Computed values

formula & theory & result \\
\hline
Be-doped BAs (10^18.55 cm⁻³) grown at 900 °C with an anion share of 0.1 & VASP (PBEsol) & decimal logarithm of the hole number density per cubic centimetre 18.51; log₁₀ solid solubility (cm⁻³) 19.87; solute supersaturation Δμ -0.529 eV \\
Na-doped SnS (10^18.3 cm⁻³) grown at 650 °C with an anion share of 1 & VASP (PBEsol with hybrid band edges) & decimal logarithm of the hole number density per cubic centimetre 19.75; acceptor level measured from the valence-band edge 0.00140 eV; log10 of the compensating charge density in e/cm³ 14.17; solute supersaturation Δμ -0.600 eV \\
zinc-doped GaSb with a dopant concentration of 10^20.02 cm⁻³, annealed at 400 °C after growth at 700 °C, an anion share of 0.65 and a hydrogen partial pressure of 10^−1 bar & VASP (PBEsol with hybrid band edges) & decimal logarithm of the hole number density per cubic centimetre 20.02; acceptor level measured from the valence-band edge 0.0107 eV; solute supersaturation Δμ -0.215 eV \\
Nb-doped MoSe2 (10^19.3 cm⁻³) grown at 1100 °C with an anion share of 1 & VASP (PBEsol) & decimal logarithm of the hole number density per cubic centimetre 18.85; acceptor level measured from the valence-band edge 0.0840 eV; log₁₀ solid solubility (cm⁻³) 20.87; solute supersaturation Δμ -0.809 eV \\
Zn-doped GaSe (10^18 cm⁻³) grown at 900 °C with an anion share of 0.65 & VASP (PBEsol with hybrid band edges) & decimal logarithm of the hole number density per cubic centimetre 14.86; log₁₀ solid solubility (cm⁻³) 18.68; solute supersaturation Δμ -0.287 eV \\
Ga-doped Ge (10^20.15 cm⁻³) grown at 700 °C & our DFT code (r2SCAN) & decimal logarithm of the hole number density per cubic centimetre 20.15; acceptor level measured from the valence-band edge 0.00847 eV; log₁₀ solid solubility (cm⁻³) 20.82; solute supersaturation Δμ -0.494 eV \\
CuScO2, doped with 10^19.97 cm⁻³ Mg, grown at 1100 °C with anion share 0.8 and copper share 1 & HSE06 defect energies in mass-action equilibrium & decimal logarithm of the hole number density per cubic centimetre 19.15; log10 of the compensating charge density in e/cm³ 17.93; log₁₀ solid solubility (cm⁻³) 20.21; solute supersaturation Δμ -0.113 eV \\
4H polytype of SiC containing 10^20.2 Al dopant atoms/cm³ after growth at 1600 °C with anion share 1 & VASP (PBEsol) & decimal logarithm of the hole number density per cubic centimetre 19.77; log10 of the compensating charge density in e/cm³ 16.05; solute supersaturation Δμ 0.0584 eV \\
zinc-doped GaAs with a dopant concentration of 10^19.6 cm⁻³, annealed at 475 °C after growth at 475 °C, an anion share of 0.7 and a hydrogen partial pressure of 10^−1 bar & our DFT code (r2SCAN) & decimal logarithm of the hole number density per cubic centimetre 19.60; acceptor level measured from the valence-band edge 0.0222 eV; log10 of the compensating charge density in e/cm³ 12.12; solute supersaturation Δμ -0.263 eV \\
Be-doped GaAs (10^17.8 cm⁻³) grown at 850 °C with an anion share of 1 & our DFT code (r2SCAN) & decimal logarithm of the hole number density per cubic centimetre 17.73; solute supersaturation Δμ -0.966 eV \\
AlSb:Be (40% AlAs, [Be] = 10^19 cm⁻³, growth temperature 800 °C, anion share 0.5) & our DFT code (r2SCAN) & decimal logarithm of the hole number density per cubic centimetre 19.00; log₁₀ solid solubility (cm⁻³) 19.62; solute supersaturation Δμ -0.269 eV \\
ZnTe, doped with 10^18.3 cm⁻³ As, grown at 1000 °C with anion share 0.45 and 10^−1 bar of hydrogen, annealed at 500 °C & VASP (PBEsol) & decimal logarithm of the hole number density per cubic centimetre 18.88; acceptor level measured from the valence-band edge 0.0447 eV; log₁₀ solid solubility (cm⁻³) 20.29; solute supersaturation Δμ -0.853 eV \\
GaAs–GaP alloy (50% GaP) doped with Zn to 10^17.45 cm⁻³, grown at 550 °C, anion share 0.45 and a hydrogen partial pressure of 10^−1 bar, with a post-growth anneal at 550 °C & VASP (PBEsol) & decimal logarithm of the hole number density per cubic centimetre 17.40; solute supersaturation Δμ -0.765 eV \\
ZnTe–MgTe alloy (36% MgTe) doped with P to 10^18.5 cm⁻³, grown at 750 °C, anion share 0.67 and a hydrogen partial pressure of 10^−1 bar, with a post-growth anneal at 450 °C & VASP (PBEsol with hybrid band edges) & decimal logarithm of the hole number density per cubic centimetre 17.34; solute supersaturation Δμ 0.287 eV \\
Be-doped GaP (10^17.25 cm⁻³) grown at 850 °C with an anion share of 0.2 & HSE (33% exact exchange) defect energies in mass action & decimal logarithm of the hole number density per cubic centimetre 17.22; solute supersaturation Δμ -0.692 eV \\
CuBr with 50% CuI, doped with 10^17.9 cm⁻³ Li, grown at 250 °C with anion share 0.75 & VASP (PBEsol with hybrid band edges) & decimal logarithm of the hole number density per cubic centimetre 17.92; acceptor level measured from the valence-band edge 0.194 eV; log10 of the compensating charge density in e/cm³ 18.14 \\
diamond (C) containing 10^19 B atoms/cm³ after growth at 800 °C & VASP (PBEsol) & decimal logarithm of the hole number density per cubic centimetre 17.73; log₁₀ solid solubility (cm⁻³) 18.40; solute supersaturation Δμ 0.222 eV \\
Nb-doped WSe2 (10^20.6 cm⁻³) grown at 1000 °C with an anion share of 0.75 & HSE06 defect energies with mass action & decimal logarithm of the hole number density per cubic centimetre 20.60; solute supersaturation Δμ -0.230 eV \\
Zn-doped GaAs (10^20 cm⁻³) grown at 900 °C with an anion share of 1 & VASP (PBEsol with hybrid band edges) & decimal logarithm of the hole number density per cubic centimetre 19.81; log₁₀ solid solubility (cm⁻³) 20.17; solute supersaturation Δμ -0.0742 eV \\
Cu-doped CdTe (10^20.7 cm⁻³) grown at 1000 °C with an anion share of 1 & VASP (PBEsol) & decimal logarithm of the hole number density per cubic centimetre 20.46; log₁₀ solid solubility (cm⁻³) 20.28; solute supersaturation Δμ 0.140 eV \\
silicon containing 10^18.8 boron atoms per cm³ as grown in a 10^−2.5 bar hydrogen ambient at 950 °C & our DFT code (r2SCAN) & decimal logarithm of the hole number density per cubic centimetre 18.80; acceptor level measured from the valence-band edge 0.0274 eV \\
Na-doped SnSe (10^19.5 cm⁻³) grown at 500 °C with an anion share of 1 & VASP (PBEsol with hybrid band edges) & decimal logarithm of the hole number density per cubic centimetre 19.52; acceptor level measured from the valence-band edge 0.00163 eV; solute supersaturation Δμ -0.192 eV \\
ZnTe, doped with 10^20.7 cm⁻³ Li and 10^20.7 cm⁻³ Al, grown at 1000 °C with anion share 0.4 & VASP (PBEsol with hybrid band edges) & decimal logarithm of the hole number density per cubic centimetre 17.20; log₁₀ solid solubility (cm⁻³) 21.20; solute supersaturation Δμ -0.143 eV \\
Nb-doped MoTe2 (10^19.3 cm⁻³) grown at 800 °C with an anion share of 0.3 & HSE06 defect energies with mass action & decimal logarithm of the hole number density per cubic centimetre 18.76; solute supersaturation Δμ -0.768 eV \\